Calculated properties

transition-state theory on rev-vdW-DF2//r2SCAN+rVV10 gives the ligand transfer Cl* + Hdmae → dmae* + HCl (dmae = 2-dimethylaminoethoxide), which hands dmae to a top Ni atom (originally bonded to 5 Cl) on (10-14) facet of NiCl2 (1.44 nm² surface cell) (remark: r2SCAN+rVV10 missed its lab check on barriers; a higher saddle may lie on the way; a lower path may exist; the barrier may be largely the molecule's release from another site) a log10 of the unimolecular rate constant in s⁻¹ at 150 °C, adsorbed state to transition state of -3.4, a log10 of the unimolecular rate constant in s⁻¹ at 250 °C, adsorbed state to transition state of -0.2 and a log10 of the unimolecular rate constant in s⁻¹ at 350 °C, adsorbed state to transition state of 1.9.
RPBE on r2SCAN geometries predicts that a substitutional bismuth impurity (Bi_Au) in Au (space group Fm-3m, no. 225) (remark: not checked against measurements) has a Bi defect formation energy (reference: elemental bulk Bi) of 0.53 eV.
RPBE on rescaled rev-vdW-DF2 geometries predicts that Rh-substituted IrSi(011) (Si-terminated, one Si → Rh, site depth 1.5 Å) (unit cell with b < a < c) (remark: the same calculation in rev-vdW-DF2 missed its lab check on pure metals; a whole plane shifted sideways, so it may depend on the slab's size) has a Rh_Si defect formation energy with chemical potentials from solid Rh and solid Si of 2.46 eV.
harmonic transition-state theory on r2SCAN+rVV10//rev-vdW-DF2 gives the surface reaction PF(ads) → F(ads) + P(ads) on Al-terminated Ni2Al3(10-11) (remark: the same calculation in rev-vdW-DF2 missed its lab check on barriers) a log10(k_1/s⁻¹), forward step, T = 200 °C of 7.8, a log10(k_1/s⁻¹), forward step, T = 300 °C of 8.7, a log10(k_1/s⁻¹), forward step, T = 400 °C of 9.3 and a log₁₀(k_−1/s⁻¹), reverse step, per site with θ = 1 for each reacting adsorbate, T = 300 °C of -13.2.